When tetragonal SnHfSi$_2$O$_8$ (space group I-4m2) (-3.6% (001) biaxial strain) is calculated with DFT-PBE, the strain energy is 34.08 meV per atom and the half-trace of the in-plane stress tensor (compression negative) is -14.38 GPa.
We ran PBE+D3(BJ) on monoclinic SnGeGaSb$_3$Te$_8$ (space group Pm) (+2.4% strain along [010], no Poisson relaxation) (remark: doubtful) and found that its strain energy is 3.698 meV per atom.
When rhombohedral CuAuLi$_4$Sb$_2$ (space group R3m) (+1% (0001) biaxial strain) is calculated with DFT-PBEsol, the strain energy is 1.461 meV per atom and the half-trace of the in-plane stress tensor (compression negative) is 1.432 GPa.
When orthorhombic NbPb$_2$ScO$_6$ (space group Pmm2) (-4.5% (010) biaxial strain, out-of-plane dimension fixed) is calculated with SevenNet-l3i5 (machine-learned potential), the strain energy is 50.21 meV per atom and the half-trace of the in-plane stress tensor (compression negative) is -14.13 GPa.
When MgSiO3 (space group C2/m) (+2.25% uniaxial strain along [010]) is calculated with SevenNet-0 (machine-learned potential), the strain energy is 4.488 meV per atom and the uniaxial stress (tension positive) is 6.104 GPa.
We ran DFT-PBE on normal spinel Ga$_2$MgO$_4$ (+2% (001) biaxial strain, out-of-plane dimension fixed) and found that its strain energy is 8.583 meV per atom and its half-trace of the in-plane stress tensor (compression negative) is 6.434 GPa.
We ran PET-MAD-S 1.6 (machine-learned potential) on rhombohedral ordered LiTa$_{0.5}$Nb$_{0.5}$O$_3$ (space group R3) (uniaxially strained by -2.25% along [0001]) and found that its strain energy is 3.472 meV per atom and its uniaxial stress (tension positive) is -4.651 GPa.
We ran MACE-MPA-0 (machine-learned potential) on zinc blende SiC (+3.6% strain along [110], no Poisson relaxation) and found that its strain energy is 19.53 meV per atom and its uniaxial stress (tension positive) is 16.05 GPa.
When rhombohedral LiF$_2$H (space group R-3m) (-1% (0001) biaxial strain) is calculated with revPBE+D3(BJ), the strain energy is 0.436 meV per atom and the half-trace of the in-plane stress tensor (compression negative) is -0.811 GPa.
We ran DFT-PBEsol on trigonal AlInScN$_3$ (space group P3m1) (-1% (0001) biaxial strain) and found that its strain energy is 3.541 meV per atom and its half-trace of the in-plane stress tensor (compression negative) is -5.140 GPa.
When SiGe7 (space group Pmm2) (+1.5% shear strain between [100] and [010]) is calculated with DFT-PBE, the strain energy is 0.440 meV per atom and the τ is 0.503 GPa.
We ran SevenNet-l3i5 (machine-learned potential) on pyrochlore Ta$_2$Cd$_2$O$_7$ (+3% (110) biaxial strain) and found that its strain energy is 20.61 meV per atom and its half-trace of the in-plane stress tensor (compression negative) is 8.122 GPa.